First-principles data

crystal & space group & system & theory & result \\
\hline
monoclinic CaAs$_{3}$ & C2/m & - & r²SCAN & average distance between As and its 2 nearest neighbours 2.451 Å \\
hexagonal NbTiS$_{4}$ & P$\bar{6}$m2 & neutral vacant Nb site, 24 atoms/cell & PBE+D3(BJ) & mean density of states in a window of roughly ±0.4 eV centred on E$_{F}$ 0.495 states/eV per atom \\